DFT results

formula & space group & method & remark & total magnetic moment per atom [μB/atom] \\
\hline
YWN3 & Ia-3 & r²SCAN & - & 0.00 \\
Ga$_{10}$Si$_2$O$_{19}$ & Cmc2$_1$ & r²SCAN & - & 0.00 \\
BaUP2 & R-3m & r²SCAN & the magnetic order is undecided & 0.50 \\
Si3As2H6 & I-43m & r²SCAN & - & 0.00 \\
RhSF & P4$_2$/mmc & r²SCAN & - & 0.00 \\
WCo$_6$Pt intermetallic & Amm2 & r²SCAN & - & 0.00 \\
TlAg14In7Ga6O28 & P-3 & r2SCANh & - & 0.00 \\
lanthanum aluminum fluoride (LaAlF$_6$) & R$\bar{3}$ & r²SCAN & - & 0.00 \\
mercury thallium indium phosphide (HgTlIn$_2$P$_4$) & I$\bar{4}$2m & r2SCAN+rVV10 & - & 0.00 \\
rubidium vanadium selenide (Rb$_3$VSe$_4$) & I$\bar{4}$3m & r²SCAN & - & 0.00 \\
niobium rhenium boride (NbReB$_2$) & Amm2 & r²SCAN & - & 0.00 \\
V$_4$SiO$_6$ & Pnma & r2SCAN+U & - & 0.00 \\